Al4PtRh3(110) surface (space group No. 123), 4.1 Å thick layer / DFT-HSE06 / computed electronic band gap: 0.00 eV
YCaTeSe (space group No. 160) / MVS / computed electronic band gap: 0.00 eV
AgIn2PSe2 (space group I-4m2), (100) surface, 8.4 Å film / DFT (LDA) / computed electronic band gap: 0.00 eV
BaRhCu2 (space group R3m), (11-20) surface, 6.4 Å film / HSEsol+SOC / computed electronic band gap: 0.00 eV
BaCaSnAs2 (space group Cmc21) / DFT (LDA) / computed electronic band gap: 0.34 eV
InZnAgTi(110) surface (space group No. 99), 4.2 Å thick layer / DFT-PBEsol / computed electronic band gap: 0.00 eV
Ag5Ba3, (110)-oriented film, thickness ~9 Å, Sr replacing the outermost Ba atoms / DFT-HSE06 / computed electronic band gap: 0.00 eV
Co, (0001)-oriented film, thickness ~10 Å, Rh replacing the outermost Co atoms / MS1 / computed electronic band gap: 0.00 eV
PtNiO3(11-20) surface (space group No. 148), 5.1 Å thick layer / HISS (remark: not the ground state) / computed electronic band gap: 1.44 eV
Mg2Si3O8 (space group C2/m), (110) surface, 4.7 Å film / DFT-r2SCAN / computed electronic band gap: 4.86 eV
AlRuTi4N2 (space group No. 187) / DFT-HSE06 / computed electronic band gap: 0.00 eV
IrCuS2 (space group No. 11) / TASK / computed electronic band gap: 1.35 eV
Ti2CO (space group I41/amd) / DFT-HSE06 / computed electronic band gap: 0.00 eV
SrAs(11-20) surface (space group No. 187), 7.2 Å thick layer / optB88-vdW / computed electronic band gap: 0.00 eV
InAg4Au(100) surface (space group No. 12), 13.0 Å thick layer / DFT-HSE06 / computed electronic band gap: 0.00 eV
AlAuS2(010) surface (space group No. 13), 10.6 Å thick layer / DFT-HSE06 / computed electronic band gap: 2.59 eV
Mg4AgIn5 (space group P4/mmm), (110) surface, 6.8 Å film / DFT-r2SCAN / computed electronic band gap: 0.00 eV
SnZrCa2S6(010) surface (space group No. 14), 10.5 Å thick layer / PBE0@PBE / computed electronic band gap: 2.52 eV
Bi2S2Se(010) surface (space group No. 71), 11.1 Å thick layer / N12-SX / computed electronic band gap: 1.66 eV
SnNaBr3 (space group No. 36) / DFT (LDA) / computed electronic band gap: 2.14 eV
thortveitite-type Ca2As2O7(110) surface (space group No. 12), 16.6 Å thick layer / DFT-PBEsol (remark: doubtful: the cells may differ in a second way, such as a distortion that only some of them made, so their differences needn't come from the stated change) / computed electronic band gap: 3.63 eV
Rh5FeMg4(101) surface (space group No. 123), 12.0 Å thick layer / DFT-PBEsol / computed electronic band gap: 0.00 eV
BeSrSbH(11-20) surface (space group No. 156), 8.4 Å thick layer / HISS+SOC / computed electronic band gap: 1.92 eV
YbNi(010) surface (space group No. 62), 5.8 Å thick layer / DFT-HSE06 / computed electronic band gap: 0.18 eV